- Ru2PtNi (space group P2/m): PBE volume per atom 13.6 Å^3/atom
- ordered HgS$_{0.5}$Se$_{0.5}$ (space group P3m1, no. 156), under uniaxial strain of +0.5% in the [0001] direction: PBE volume per atom 28.9 Å^3/atom